## Sn₂PbSi₅ (P4̄2m), [001] axis strained uniaxially by -2.25%
PET-MAD-S 1.6 (machine-learned potential) results
E(ε) − E(0): 2.524 meV per atom
tension-positive uniaxial stress: -1.361 GPa

## CaMnCr₄Se₈ (F4̄3m), [111] axis strained uniaxially by -1%
PET-OMat-S (machine-learned potential) results
E(ε) − E(0): 0.303 meV per atom
tension-positive uniaxial stress: -0.484 GPa

## MgLiCuSnS₄ (I4̄), (001) biaxial strain, ε = +2%
r2SCAN meta-GGA results
E(ε) − E(0): 3.241 meV per atom
average in-plane normal stress (+ tensile, − compressive): 1.195 GPa

## RbKAlF5 (Pmmm), +3% shear strain between [010] and [100]
SevenNet-0 (machine-learned potential) results
E(ε) − E(0): 0.493 meV per atom
shear stress τ: 0.295 GPa